DFT results

the gas-phase protolysis MoOF4 + CH3CH(CH3)OH → MoO(CH3CH(CH3)O)F3 + HF by ωB97X-D3(BJ) → Mo-O bond length in the first product (bond formed by the reaction) 1.82 Å, MBO of the newly formed Mo–O bond in product 1 1.10, charge on Mo in the first product from Hirshfeld population analysis 1.05 e, distance between the newly bonded H and F atoms in the second product 0.93 Å, Mayer bond order (MBO) of the newly formed H–F bond in the second product 0.97
protonolysis reaction MoO2Cl2(g) + CH3CH2OH(g) → MoO2(CH3CH2O)Cl(g) + HCl(g) by ωB97X-D3(BJ) → Mo-O bond length in the first product (bond formed by the reaction) 1.84 Å, MBO of the newly formed Mo–O bond in product 1 0.96, charge on Mo in the first product from Hirshfeld population analysis 0.93 e, distance between the newly bonded H and Cl atoms in the second product 1.28 Å, Mayer bond order (MBO) of the newly formed H–Cl bond in the second product 0.99
TS3 for Mo-O bond rupture in the MoO3 model cluster MoO2(OH)-OMoO2OH by H2O2 in water, with the O-O bond of H2O2 unbroken, 3 further explicit waters, etchant at 1 mol/L, a path on which the metal first binds the new group; at this point: H transfer by B3LYP-D4/C-PCM → length of the Mo–O bond to the leaving group 1.915 Å, magnitude of the imaginary frequency ν‡ 752 cm⁻¹
second transition state for cleavage of the Mo–O bond in the MoO3 cluster model MoO2(OH)-OMoO2OH by HF2⁻ in water, 1 further explicit water, etchant at 1 mol/L, a path on which the metal first binds the new group; at this point: Mo-F forms and H transfer by B3LYP-D4/C-PCM → length of the Mo–O bond to the leaving group 1.934 Å, magnitude of the imaginary frequency ν‡ 430 cm⁻¹, d(Mo–F) of the forming bond 2.344 Å, angle of the bond being formed to the leaving-group bond 82 deg